Calculated properties

[DFT-LDA] NaLiTi2S4 (space group P2/m), 1 + 1 superlattice (remark: doubtful: it includes the strain energy of another functional's geometry): heat of formation = -1.54 eV/atom
[PBEsol+SOC] ZrNbFe (space group P4/mmm), 1 + 1 superlattice: electronic density of states near the Fermi level (within about 0.4 eV) = 0.863 states/eV per atom, maximum site-projected spin moment = 1.039 μ_B, maximum on-site orbital magnetic moment (absolute value) = 0.021 μ_B
[GGA-PBEsol] rhombohedral AuIn4Sb (space group R-3m, no. 166): electronic density of states near the Fermi level (within about 0.4 eV) = 0.418 states/eV per atom
[GGA-PBEsol] orthorhombic HfZrCuAgSn4 (space group Pmm2, no. 25), (1+1) SL: electronic density of states near the Fermi level (within about 0.4 eV) = 0.427 states/eV per atom
[rVV10] monoclinic TaNbS (space group P2_1/m, no. 11), (2+2) SL: θD from elastic constants = 297.9 K
[MACE-MPA-0 (machine-learned potential)] tetragonal CrRu2Ga2 (space group I4/mmm, no. 139): elastic stiffness c44 = 103.0 GPa, largest normal-mode wavenumber at the simulation cell's Brillouin-zone center = 237.7 cm⁻¹, ν_VRH = 0.310, isotropic aggregate VP = 5.580 km/s, polycrystalline transverse sound velocity = 2.927 km/s, θD from elastic constants = 405.6 K
[PBEsol+D3(BJ)] orthorhombic ordered Ba0.5Ca0.5Ag2 (space group Pmmm, no. 47), (1+1) SL (remark: doubtful: it relaxed to a cell whose proportions differ from the given one's by over 8%): electronic density of states near the Fermi level (within about 0.4 eV) = 0.411 states/eV per atom
[HSE06 hybrid DFT] Ca2Pt2Cd (space group Immm): heat of formation = -0.88 eV/atom
[HSE06+D3] rhombohedral TiPt2Se6 (space group R-3, no. 148): a-axis lattice constant = 6.247 angstrom, length of lattice vector c = 17.74 angstrom, theoretical density = 7.575 g cm⁻³, average nearest-neighbor distance = 2.509 angstrom, mean nearest-neighbour (NN) distance of selenium for a coordination number of 3 = 2.520 angstrom
[TPSS] tetragonal Ti2Mn (space group I4/mmm, no. 139): heat of formation = -0.18 eV/atom
[PET-MAD-S 1.6 (machine-learned potential)] tetragonal SrCuGaN (space group P4/nmm, no. 129): incompressibility = 82 GPa
[LDA+U] trigonal Cs2MnCdBr6 (space group P-3m1, no. 164), (1+1) SL: Hill shear modulus = 5.76 GPa, Young's modulus E in the Hill approximation = 15.81 GPa, largest normal-mode wavenumber at the simulation cell's Brillouin-zone center = 212.6 cm⁻¹, maximum site-projected spin moment = 4.605 μ_B, ν_VRH = 0.372
[PBEsol0] rock-salt PbTe (space group Fm-3m): calculated VBM–CBM gap = 1.70 eV [measured: band gap 0.31 eV (rock salt, 300 K)]
[r2SCAN meta-GGA] In2Ga2P2AsSb (space group C2), 1 + 1 superlattice: orientationally averaged effective hole mass (harmonic average) = 0.114 m0
[rMS-RPBEl] Au4In4BiSb (space group P-3m1), 1 + 1 superlattice: electronic density of states near the Fermi level (within about 0.4 eV) = 0.405 states/eV per atom
[HSE06 hybrid DFT] orthorhombic Ru2NiPt8Au (space group Pmm2, no. 25), (2+2) SL: calculated VBM–CBM gap = 0.00 eV